Simulation summary

HSE06 on r2SCAN geometries run on GaN (hexagonal, P63mc) with 6.25% Te occupancy on the N site (2.7×10²¹ cm⁻³), periodic array of neutral dopants, at the undoped r2SCAN lattice, no spin-orbit coupling (remark: not checked against measurements; its carriers are neither clearly free nor bound; the valence band edge is ill-defined) finished: mean energy of the Te p level in the valence band (above the valence band edge) = -0.11 eV, bottom of the Te p level in the valence band (above the valence band edge) = -0.23 eV, top of the Te p level in the valence band (above the valence band edge) = -0.07 eV, filling of the Te p level in the valence band = 100 %, share on Te of the Te p level in the valence band = 35 %